First-principles data

Crystal & Symmetry & Theory & Result \\
\hline
SrAu2Al5 & Immm & r2SCAN meta-GGA & plasma frequency 4.89 eV; rms Fermi velocity 8.23 ×10⁵ m/s; resistivity times mean free path 18.1 ×10⁻¹⁶ Ω m²; lowest plasma frequency 4.38 eV; highest plasma frequency 5.66 eV; resistivity times mean free path along best axis 13.9 ×10⁻¹⁶ Ω m² \\
BaLa2Pd9 & R-3m & r2SCAN meta-GGA & elastic constant (C11) 169 GPa; elastic constant (C12) 98.7 GPa; elastic constant (C13) 78.4 GPa; elastic constant (C33) 174 GPa; elastic constant (C44) 26.3 GPa; elastic constant (C14) 13.7 GPa \\
Ba$_{2}$FeSe$_{3}$ & #62 & r2SCAN meta-GGA & mean spins with what they induce (Fe) 3.93 μB \\
Zr$_{2}$ON$_{2}$ & #1 & r2SCAN meta-GGA & elastic constant (C11) 356 GPa; elastic constant (C12) 139 GPa; elastic constant (C13) 142 GPa; elastic constant (C22) 348 GPa; elastic constant (C23) 147 GPa; elastic constant (C33) 348 GPa \\
Rb$_{3}$AcF$_{7}$ & #8 & r2SCAN meta-GGA & volume 23.0 Å³/atom \\
ZrRu4Al3 & P4/mmm & r2SCAN meta-GGA & wavelength (dip in reflectance) 610 nm; reflectance (dip in reflectance) 33 % \\
BaSrPuN$_{3}$ & #15 & r2SCAN meta-GGA & formation energy -1.03 eV/atom \\
CsRbAu$_{2}$ & #38 & r²SCAN shifted to the HSE06 gap + spin-orbit coupling & refractive index at 589 nm (along a) 3.20; refractive index at 589 nm (along b) 2.63; refractive index at 589 nm (along c) 2.53 \\
AgZnGa$_{2}$ & #15 & r2SCAN meta-GGA & field gradient Vzz (Ga) -8.39 ×10²¹ V/m²; field gradient's asymmetry (Ga) 0.35; quadrupole coupling size (Ga) 34.7 MHz; highest NQR line (Ga) 17.7 MHz \\
TlGaUBr6 & P-31c & r²SCAN+U shifted to the HSE06 gap & refractive index at long wavelengths 1.93; electronic permittivity 3.72; refractive index at 589 nm 2.01; birefringence at long wavelengths 0.061; birefringence at 589 nm 0.082; onset of direct absorption at 1 per μm 2.60 eV \\
VNiZn & #107 & r2SCAN meta-GGA & plasma frequency 3.69 eV; rms Fermi velocity 3.01 ×10⁵ m/s; resistivity times mean free path 11.7 ×10⁻¹⁶ Ω m²; lowest plasma frequency 3.65 eV; highest plasma frequency 3.77 eV; resistivity times mean free path along best axis 11.4 ×10⁻¹⁶ Ω m² \\
TlCaLaCl$_{6}$ & #163 & r²SCAN + spin-orbit coupling & valence spin splitting 0.00 meV; valence spin splitting coefficient α 0.00 eV Å; conduction spin splitting 0.00 meV; conduction spin splitting coefficient α 0.00 eV Å \\
Lu$_{6}$UO$_{12}$ & #148 & HSE06 hybrid DFT & calculated band gap 3.61 eV \\
Zr$_{5}$Al & #123 & r2SCAN meta-GGA & interband ε2 (3 eV) 17; interband ε2 (5 eV) 7.5 \\
CsPaP$_{2}$ & #166 & r²SCAN+rVV10 shifted to the HSE06 gap & calculated onset above band gap 0.09 eV; onset of direct absorption at 10 per μm 2.22 eV; direct absorption at 589 nm 2.9 per μm; efficiency of an ideal solar cell 0.5 μm thick by direct absorption 19.9 % \\
LiEr$_{2}$(SO$_{4}$)$_{2}$F$_{3}$ & #60 & r2SCAN meta-GGA & quadrupole coupling size (S) 1.19 MHz; highest NQR line (S) 0.674 MHz \\
ZrTi$_{2}$As & #63 & r2SCAN meta-GGA & plasma frequency 2.73 eV; rms Fermi velocity 2.78 ×10⁵ m/s; resistivity times mean free path 19.6 ×10⁻¹⁶ Ω m²; lowest plasma frequency 2.00 eV; highest plasma frequency 3.62 eV; resistivity times mean free path along best axis 11.9 ×10⁻¹⁶ Ω m² \\
MgCN2 & I-42d & r²SCAN + spin-orbit coupling & valence spin splitting 1 meV; conduction spin splitting 0.00 meV \\
NiP$_{4}$O$_{12}$ & #15 & r²SCAN+U & energy above hull 122 meV/atom; density 2.92 g/cm³ \\
SrLa$_{2}$In$_{3}$ & #123 & r2SCAN meta-GGA & nearest neighbours (La–In) 3.40 Å; nearest neighbours (Sr–In) 3.52 Å \\
MgCuGa$_{2}$ & #63 & r2SCAN meta-GGA & calculated band gap 0.00 eV \\
CuGe2P3 & Cc & r²SCAN shifted to the HSE06 gap & refractive index at 589 nm (along c) 4.53; refractive index at 589 nm (perpendicular to the bc plane) 4.50; refractive index at 589 nm (along b) 5.07 \\
La$_{3}$FeC$_{4}$ & #12 & r2SCAN meta-GGA & elastic constant (C44) 53.1 GPa; elastic constant (C55) 41.9 GPa; elastic constant (C66) 17.6 GPa; elastic constant (C15) -36.1 GPa; elastic constant (C25) 12.7 GPa; elastic constant (C35) 16.1 GPa \\
WNi$_{3}$ & #59 & r2SCAN meta-GGA & absorption of a small sphere in water (400 to 700 nm) 7.1 μm²/μm³; absorption of a small sphere in water (700 to 1350 nm) 2.7 μm²/μm³ \\